Computed values

Crystal  Symmetry  System  Functional  Result
ScZrOs2  Fm-3m  -  r2SCAN, for the best-conducting or the mean polarisation  energy of the lowest-lying plasmon mode for the most conducting or the mean polarization 1.39 eV
antiperovskite lithium oxychloride  -  -  DD-RSH-CAM  calculated VBM–CBM gap 8.56 eV
NaCuZrSe3  Pnma  -  r²SCAN  mass density 5.10 g/cm3; signed distance to the hull of all other phases (positive above) -25 meV per atom; cohesive energy E_c 4.29 eV/atom
hexagonal TiVB₄  P6/mmm, #191  (10-13)-oriented surface  r²SCAN  WF 4.27 eV